Q: What does r²SCAN give for dilead silicate [P$\bar{1}$, triclinic]?
A: The splitting of the top two valence bands is 0.35 eV.

Task: estimate the r²SCAN result for CsTl$_{2}$LaF$_{6}$ [R3, rhombohedral].
Answer: splitting of the top two valence bands 0.32 eV

Task: estimate the r2SCAN+rVV10 result for C10H6N4O4S2 [P21/c].
Answer: splitting of the top two valence bands 0.00 eV

Task: estimate the r²SCAN result for sodium yttrium tetrafluoride [P4/mmm, tetragonal].
Answer: splitting of the top two valence bands 0.12 eV